[r²SCAN] Cu₂₄Sn₃RuW₄S₃₂ (I4̄2m, #121): shear modulus = 26 GPa, Young's modulus = 70 GPa